With r2SCAN+rVV10, we obtain for the reaction Se-Se + HF → Se-F + H-Se of one molecule with one Se-Se bond in amorphous phase of As$_{2}$Se$_{3}$ (at one 2.33 Å bond picked as typical, with the attacked Se bonded to 1 Se and 1 As, and the leaving Se to 1 Se and 1 As at an angle of 103° to the bond, before the molecule comes) (remark: a learned potential made the glass) a Bader charge of the attacked Se of -0.19 e and a Bader charge of the leaving Se of -0.14 e.